{"compound": "ordered HfSiTe0.5Se0.5", "space_group": "P4mm", "method": "DFT (r2SCAN)", "elastic stiffness constant C33 [GPa]": 29.69, "elastic stiffness constant C44 [GPa]": 35.82, "νH": 0.154, "polycrystalline longitudinal sound velocity [km/s]": 3.684, "isotropic aggregate VS [km/s]": 2.355, "θD from the mean sound velocity [K]": 280.1}
{"compound": "Ta2AlC MAX phase", "space_group": "P63/mmc", "system": "-3% biaxial strain in the (11-20) plane", "experiment": "unstrained Ta2AlC (211 MAX phase, P63/mmc): band gap = 0 eV (a metal, no gap)", "method": "hybrid DFT (HSE06)", "theoretical electronic band gap [eV]": 0.00}
{"compound": "Mg2CaBN3", "space_group": "P63/mmc", "system": "-1% biaxial strain in the (0001) plane", "method": "hybrid DFT (HSE06)", "theoretical Eg (direct) [eV]": 2.036, "strain energy per atom [meV/atom]": 1.722, "mean in-plane stress (negative in compression) [GPa]": -1.969}
{"compound": "LiYC", "space_group": "F-43m", "method": "PET-OMAD-S+D3(BJ) (machine-learned potential)", "arithmetic mean of the Voigt and Reuss shear moduli [GPa]": 24.98, "polycrystalline Young's modulus (Hill) [GPa]": 68.65, "elastic stiffness constant C11 [GPa]": 189.0, "elastic stiffness constant C12 [GPa]": 41.82, "elastic stiffness constant C44 [GPa]": 9.62, "νH": 0.374}
{"compound": "PtZr2S3Te3", "space_group": "Cm", "method": "DFT (LDA)", "remark": "doubtful: it includes the strain energy of another functional's geometry", "formation energy [eV/atom]": -0.93}
{"compound": "Pb3S2BrCl", "space_group": "Cm", "method": "hybrid DFT (HSE06)", "theoretical electronic band gap [eV]": 2.13}
{"compound": "ordered Rb0.5K0.5NaSe", "space_group": "P4mm", "method": "DFT-PBEsol", "theoretical Eg (direct) [eV]": 1.992}
{"compound": "RhCu2Ga", "space_group": "P4/mmm", "method": "WC", "theoretical electronic band gap [eV]": 0.00}